Simulation summary

Formula; Symmetry; Method; ε_∞; Index of refraction; n_max − n_min; R (below E_g); α_el [Å³ per formula unit]
FeCaO2Cl; C2/m; HSE06; 3.60; 1.90; 0.175; 0.096; 9.01